Computed values

Within DFT-r2SCAN, ScCu2Si2 (scandium copper silicide) [I4/mmm] is found to have a phonon-limited resistivity at 300 K of 10 μΩ cm.

Within DFT-r2SCAN, Li3Cu2P2 (lithium copper phosphide) [R-3m] is found to have a phonon-limited resistivity at 300 K of 11 μΩ cm.

Within DFT-PBEsol, NiPdZn2 [P4/mmm] is found to have a phonon-limited resistivity at 300 K of 4 μΩ cm.

Within DFT-PBEsol, Zr3Ti3PtBi2 intermetallic [P-62m] is found to have a phonon-limited resistivity at 300 K of 105 μΩ cm.

MgIr4Al3 [Im-3m] was studied in DFT-PBEsol, where its phonon-limited resistivity at 300 K equals 2 μΩ cm.

LiScPd3 [Cmmm] was studied in DFT-r2SCAN, where its phonon-limited resistivity at 300 K equals 7 μΩ cm.

NaCaCu2Sb2 (sodium calcium copper antimonide) [P-3m1] was studied in DFT-r2SCAN, where its phonon-limited resistivity at 300 K equals 14 μΩ cm.

Within DFT-PBEsol, Nb6SnSb (niobium tin antimonide) [Pm-3] is found to have a phonon-limited resistivity at 300 K of 141 μΩ cm.

Ti3N2H [Immm] was studied in DFT-r2SCAN, where its phonon-limited resistivity at 300 K equals 27 μΩ cm.

PtCuSn2 intermetallic [P-3m1] was studied in DFT-PBEsol, where its phonon-limited resistivity at 300 K equals 9 μΩ cm.

Ni3InGa2 intermetallic [P6/mmm] was studied in DFT-r2SCAN, where its phonon-limited resistivity at 300 K equals 9 μΩ cm.

Within DFT-r2SCAN, anti-rutile dititanium nitride is found to have a phonon-limited resistivity at 300 K of 23 μΩ cm.